Simulation summary

transition-state theory on RPBE with PBEsol's prefactor gives a single Ru adatom at an Ta-decorated B step of Ru(0001) (triangular microfacet, Ta in every third edge site) (remark: the same calculation in r2SCAN+rVV10 missed its lab check on barriers; the added element's arrangement is assumed) a k_edge per path for hopping along the step foot (T = 25 °C) of 9.6 s⁻¹, a k_edge per path for hopping along the step foot (T = 100 °C) of 1800 s⁻¹, a k_edge per path for hopping along the step foot (T = 250 °C) of 690000 s⁻¹ and a k_edge per path for hopping along the step foot (T = 400 °C) of 1.9e+07 s⁻¹.